First-principles data

Ti6RuAs2 (space group P-62m) / r2SCAN meta-GGA / occupation n_3d per Ti atom 2.9 / centroid of the occupied Ti 3d PDOS (E_F = 0) -1.65 eV / occupation n_4d per Ru atom 7.4 / centroid of the occupied Ru 4d PDOS (E_F = 0) -3.03 eV / occupation n_4s per As atom 1.6 / centroid of the occupied As 4s PDOS (E_F = 0) -11.96 eV
intermetallic NbV3Ru6 (space group P2_1/m, No. 11) / r2SCAN meta-GGA / volume 13.9 Å³ per atom
Sc2NiGeSi (space group C2/m) / r2SCAN meta-GGA / D(E_F) 0.44 per eV per atom
Cr2HfS4 (chromium hafnium sulfide) (space group C2/m, No. 12) / r2SCAN meta-GGA / Cr–S nearest-neighbor distance 2.40 angstrom / Hf–S nearest-neighbor distance 2.53 angstrom
MnS6Br2 (space group C2/m, No. 12) / r²SCAN+rVV10 / effective hole mass along the ab-plane normal 2.0 m₀ / m*_h,b 4.8 m₀ / effective hole mass parallel to a 8.2 m₀
CuMn2CrO6 (copper manganese chromium oxide) (space group P1, No. 1) / HSE06 hybrid DFT / calculated smallest valence-to-conduction band separation at the same k-point 1.42 eV
Ca2SnTe4 (space group Pnma) / r²SCAN+rVV10 / band center ε_5p − E_VBM of occupied Te states -1.55 eV
Sc6Ni2Ge (scandium nickel germanide) (space group Immm, No. 71) / r2SCAN meta-GGA / mean interband ε″ (800–2500 nm) 38
CeNiRu2B2 (cerium nickel ruthenium boride) (space group Cmmm, No. 65) / r2SCAN meta-GGA / Ni–B nearest-neighbor distance 2.08 angstrom / Ru–B nearest-neighbor distance 2.20 angstrom / Ce–B nearest-neighbor distance 3.02 angstrom
Sc4RuAg3 (space group P4/mmm) / r2SCAN meta-GGA / G 38.3 GPa / E 102 GPa / transverse contraction ratio 0.33 / density ρ 6.62 g/cc / K 99.5 GPa / universal anisotropy factor A_U 0.32
K2PuO2F4 (space group C2/m) / r2SCAN meta-GGA / Pu–O nearest-neighbor distance 1.76 angstrom / Pu–F nearest-neighbor distance 2.20 angstrom / K–F nearest-neighbor distance 2.73 angstrom
intermetallic Sr2Ir3AgSn4 (space group P-4m2, No. 115) / r2SCAN meta-GGA / mean atoms-in-molecules (AIM) basin volume for Sr 19.0 Å³ / mean atoms-in-molecules (AIM) basin volume for Ir 27.9 Å³ / mean atoms-in-molecules (AIM) basin volume for Ag 21.4 Å³ / mean atoms-in-molecules (AIM) basin volume for Sn 21.6 Å³